compound	system	method	remark	minimum segregation energy over all sites, relative to a substitutional site in bulk Rh (negative if bound) [eV]
Cu at the Σ9 (114)[1-10] symmetric tilt grain boundary in fcc Rh	one solute atom per 1.23 nm²	RPBE	the same calculation in r2SCAN missed its lab check	-0.22